First-principles data

We ran transition-state theory on ωB97M-V//r2SCAN+rVV10 on the reaction O-H* + GeH4 → O-GeH3* + H2 on amorphous Si2N2O surface terminated with 1.7 NH2, 3.4 OH and 3.4 NH groups per nm² (supercell area 1.18 nm², p_gas = 10 Pa) (remark: not checked against measurements; its edge-sharing tetrahedra may be unusually reactive; one patch of a glass that a learned potential made; the slab has a lower form) and found that its common logarithm of k_des in s⁻¹ for the volatile product at 250 °C is 12.2.
We ran transition-state theory on rev-vdW-DF2//r2SCAN+rVV10 on the reaction O-H* + HBpin → O-B(pin)* + H2 (HBpin = pinacolborane) on OH-terminated amorphous SiO2 (4.1 OH nm⁻²) (supercell area 1.45 nm², p_gas = 10 Pa) (remark: not checked against measurements; one patch of a glass that a learned potential made; the slab has a lower form) and found that its common logarithm of k_des in s⁻¹ for the volatile product at 250 °C is 13.0.
When the reaction O-H* + MoO2Cl2 → O-MoO2Cl* + HCl at a full inhibitor layer of 2,2,6,6-tetramethyl-3,5-heptanedione (enol) (bound by Hthd + OH* → C11H19O2* + H2O; 1.8 per nm²), less one molecule per cell, on amorphous Al2O3 with 7.2 OH per nm² (1.11 nm² cell, gas at 10 Pa) is calculated with transition-state theory on r2SCAN+rVV10 (remark: not checked against measurements; one patch of a glass that a learned potential made; the slab has a lower form; with estimated vibrations), the common logarithm of k_des in s⁻¹ for the volatile product at 400 °C is 12.3 and the log10 of the fraction of impinging molecules that react at 400 °C is 0.0.
When the reaction C4H9S* + H2O → BuSH + OH* at a full inhibitor layer of butanethiol (bound by BuSH + OH* → C4H9S* + H2O; 3.1 per nm²) on OH-terminated amorphous Ta2O5 (4.7 OH nm⁻²) (supercell area 1.27 nm², p_gas = 10 Pa) is calculated with transition-state theory on r2SCAN+rVV10 (remark: this method missed its lab check on layers' densities and losses; one patch of a glass that a learned potential made; the slab has a lower form), the common logarithm of k_des in s⁻¹ for the volatile product at 250 °C is 11.4 and the log10 of the fraction of impinging molecules that react at 250 °C is -0.6.
When the reaction C4H10N* → C4H9N + H* at a full inhibitor layer of butylamine (bound by BuNH2 → C4H10N* + ½ H2; 6.1 per nm²) on W(110) (clean surface) (1.48 nm² surface unit cell) is calculated with transition-state theory on r2SCAN+rVV10 (remark: this method missed its lab check on layers' densities and losses), the common logarithm of k_des in s⁻¹ for the volatile product at 250 °C is 6.9.
When the reaction C4H9S* → C4H8 + SH* at a full inhibitor layer of butanethiol (bound by BuSH + NH2* → C4H9S* + NH3; 3.4 per nm²) on Si(100)-(2×1), with one NH2 and one H on each dimer, and every NH2 on the same side of the row (1.18 nm² cell) is calculated with transition-state theory on r2SCAN+rVV10 (remark: this method missed its lab check on layers' densities and losses), the common logarithm of k_des in s⁻¹ for the volatile product at 250 °C is 12.4.
When the reaction C6H5S* + H2O → PhSH + OH* at a full inhibitor layer of benzenethiol (bound by PhSH + NH2* → C6H5S* + NH3; 3.4 per nm²) on a-Si3N4 with 4.3 NH2/nm² and 4.3 NH/nm² (supercell area 1.16 nm², p_gas = 10 Pa) is calculated with transition-state theory on r2SCAN+rVV10 (remark: this method missed its lab check on layers' densities and losses; its edge-sharing tetrahedra may be unusually reactive; one patch of a glass that a learned potential made; the slab has a lower form), the common logarithm of k_des in s⁻¹ for the volatile product at 250 °C is 12.1 and the log10 of the fraction of impinging molecules that react at 250 °C is -12.0.
When the reaction C6H11O* + H* → C6H12O at a full inhibitor layer of 3-hexyne (bound by hexyne + H* → C6H11*; 3.0 per nm²) on hydroxylated m-ZrO2(-111), bridging OH coverage 4.5 nm⁻² (1.33 nm² surface unit cell) is calculated with transition-state theory on r2SCAN+rVV10 (remark: this method missed its lab check on layers' densities and losses), the common logarithm of k_des in s⁻¹ for the volatile product at 250 °C is 7.8.